First-principles data

Q: What does an optimally tuned hybrid with spin-orbit coupling give for double perovskite barium indium tantalate?
A: The theoretical energy band gap is 6.45 eV.

Task: estimate the DFT-r2SCAN result for Ba5Zn5In (P-6m2).
Answer: cell volume per atom 32.0 Å^3/atom

Q: What does DFT-r2SCAN give for ScNiGa (Pnma, no. 62)?
A: The Wulff shape elongation is 1.06, the flatness of the equilibrium crystal habit is 1.191, the Wulff area ratio A_{hkl}/A_total for the dominant form is 32 %, the weighted surface energy of the Wulff shape is 1.53 J/m^2, the E_form (5 nm NP) is -0.491 eV/atom and the Wadell sphericity of the Wulff polyhedron is 0.94.

Task: estimate the DFT-r2SCAN result for the (0001) face of Sc4P3Te (P63/mmc, no. 194).
Answer: WF 4.69 eV

Task: estimate the r²SCAN, without spin-orbit coupling, over all directions result for Al2SnSe (I-42d, no. 122).
Answer: conduction-band effective mass 0.37 m_e

Q: What does DFT-r2SCAN give for Ir5ZnGa4 (P4/mmm)?
A: The magnetic moment is 0.00 Bohr magnetons per atom.

Q: What does r²SCAN+rVV10 give for Al4CON2 (I-42m, no. 121)?
A: The ρ_calc is 3.17 g cm⁻³, the energy relative to competing phases is 77 meV atom⁻¹ and the cohesive energy (E_coh) is 5.93 eV/atom.

Q: What does r²SCAN+rVV10 give for Co2Nb4Se13 (C2/m, no. 12)?
A: The heat of formation is -0.71 eV/atom.

Task: estimate the PBE0 result for Mn16TiSi15O48 (P1, no. 1).
Answer: cell volume per atom 11.7 Å^3/atom

Task: estimate the r²SCAN+rVV10 result for defect chalcopyrite cadmium indium selenide (I-4, no. 82).
Answer: hydrogenic donor ionization energy ED 20.5 meV, donor Bohr radius 34.9 Å and static dielectric constant for point-charge screening 10.1

Task: estimate the r²SCAN+rVV10 result for Pb3Tb14Se24 (C2, no. 5).
Answer: heat of formation -1.94 eV/atom

Q: What does DFT-HSE06 give for Sm3Cu3Sb4 (I-43d, no. 220) (remark: 4f levels left out)?
A: The theoretical energy band gap is 0.51 eV.

Task: estimate the DFT-r2SCAN result for ordered In0.75Ga1.25O3 (Cm, no. 8).
Answer: ρ_calc 6.19 g cm⁻³, energy relative to competing phases 17 meV atom⁻¹ and cohesive energy (E_coh) 4.76 eV/atom

Q: What does DFT-r2SCAN give for the (110) surface of Y2Ge2O7 (C2/m)?
A: The E_surf is 1.01 J/m^2.

Q: What does DFT-r2SCAN give for La2Pd4Ga3 (Cmce, no. 64)?
A: The bulk elastic modulus is 102 GPa.

Task: estimate the DFT-r2SCAN result for ordered In1.5Al0.5O3 (R-3, no. 148).
Answer: hole polaron level above the VBM 1.07 eV and self-trapping energy for holes 0.364 eV

Task: estimate the DFT-HSE06 result for PbTiO4 (I41/a, no. 88).
Answer: theoretical direct gap Eg^dir 2.94 eV

Task: estimate the r²SCAN+rVV10 result for Ta2CrB2 (P4/mbm, no. 127).
Answer: cell volume per atom 11.2 Å^3/atom

Q: What does the study of adsorption in HSE06+D4 (starting from r²SCAN+rVV10's structures) give for the (100) face of CsAlTe3 (P21/c, no. 14)?
A: The H* adsorption energy ΔE_ads (hybrid DFT, HSE06+D4) is 1.03 eV.

Q: What does DFT-r2SCAN give for CeMgRh (P-62m, no. 189)?
A: The cell volume per atom is 21.7 Å^3/atom.

Task: estimate the r²SCAN+rVV10 result for the (11-20) face of Sc6ZnTe2 (P-62m, no. 189).
Answer: E_surf 1.22 J/m^2

Task: estimate the DFT-HSE06 result for SrBi2O4 (C2/m).
Answer: theoretical energy band gap 3.73 eV

Q: What does r²SCAN+rVV10 give for the (221) face of Zr3Si2 (P4/mbm, no. 127)?
A: The E_surf is 2.31 J/m^2.

Task: estimate the DFT-r2SCAN result for the (001) surface of Ni16GeP5 (P-1) (no spin).
Answer: E_surf 1.72 J/m^2